Calculated properties

[r²SCAN+rVV10] (110) RuAl with 4.0 F nm⁻² on its terrace, etch step *AlF + *F → AlF2(g) (the Al is an adatom, and takes F from the terrace), 1.00 nm² surface cell (remark: r2SCAN+rVV10's magnetism here may be an artefact): Al-F separation at the saddle point (bond formed in the reaction) = 2.72 Å, ruthenium-fluorine distance in the transition-state geometry, for the bond that breaks = 2.69 Å, lower bound for the TS imaginary mode (magnitude) = 141 cm^-1